Simulation summary

With DFT (LDA), we obtain for TiW (P21/m) (remark: doubtful: it includes the strain energy of another functional's geometry) an E_form of -0.02 eV atom⁻¹.
With DFT-PBE, we obtain for O substituting for Cl (site 3 of 3) in Rb3Mn2Cl7 (I4/mmm) (14.3% O) a total spin moment per cell of 9 μB.
With PBE+D3(BJ), we obtain for Hf2SSe2Te (P3m1) an E_form of -1.29 eV atom⁻¹.
Calculations on ordered Ge0.5Si0.5O2 (I41md) with TPSS (remark: doubtful: it includes the strain energy of another functional's geometry) yield an E_form of -2.23 eV atom⁻¹.